DFT results

* KNb2S4 in Imm2: DFT (r2SCAN) magnetic moment 0.00 Bohr magnetons per atom
* c-BAs: DFT (r2SCAN) magnetic moment 0.00 Bohr magnetons per atom
* monoclinic SF6: r²SCAN+rVV10 magnetic moment 0.00 Bohr magnetons per atom
* Zr2V3Ni in P63/mmc: DFT (r2SCAN) magnetic moment 0.00 Bohr magnetons per atom
* MgZrN2 in I41/amd: r²SCAN+rVV10 magnetic moment 0.00 Bohr magnetons per atom
* ErCr4Al8 in I4/mmm: DFT (r2SCAN) (remark: 4f moments left out) magnetic moment 0.00 Bohr magnetons per atom
* Zr2Al3C4 in P63/mmc: DFT (r2SCAN) magnetic moment 0.00 Bohr magnetons per atom
* KCdGeAs2 in P-1: DFT (r2SCAN) magnetic moment 0.00 Bohr magnetons per atom